Q: What does PBE+D3(BJ) give for a 2D sheet of SnHfS$_2$Se$_2$ (space group Pm, no. 6) (1 layer)?
A: The ΔH$_f$ is -0.84 eV/atom.

Q: What does PBEsol give for the ordered Hf$_{0.5}$Zr$_{0.5}$Au$_2$(100) surface (space group C2/m, no. 12) (8.7 Å film)?
A: The workfunction is 5.27 eV.